Calculations on tetragonal lanthanum manganese cobalt phosphide (La2MnCo3P4) [#115] with DFT-r2SCAN (remark: without LO-TO splitting) yield a top zone-centre optical mode of 375 cm⁻¹.

With SCAN, we obtain for monoclinic lead tin sulfide (Pb5Sn2S7) [#12] (at 2 GPa) (remark: doubtful: the gap is so narrow that the bands may be crossed or inverted) a computed minimum direct energy gap of 0.125 eV.

Calculations on orthorhombic ordered Hf0.5Ti0.5Cr2 [#51] (-4.5% uniaxial strain along [100], other dimensions held) with r2SCAN+rVV10 yield an average DOS within approximately ±0.4 eV of the Fermi level of 0.606 states/eV per atom, a strain energy per atom of 29.03 meV/atom and an applied uniaxial stress (σ > 0 for tension) of -15.37 GPa.

Calculations on Rh8Co [I4/mmm] (at 8 GPa) with TM yield a total magnetic moment per atom of 0.1 μB/atom.